First-principles data

| Crystal | Symmetry | Method | Formation energy [eV/atom] |
|---|---|---|---|
| Ti2HfBa3O9 | P4mm | MACE-MPA-0 (machine-learned potential) | -3.31 |